crystal  case  method  remark  ΔE_ads for the molecularly adsorbed state (negative = stable) [eV]
amorphous SiO2 with 4.1 OH per nm²  phenylphosphonic acid adsorbed, 1.45 nm² cell  HSE06-D3(BJ)//r2SCAN+rVV10  not checked against measurements; one patch of a glass that a learned potential made; the slab has a lower form  -1.85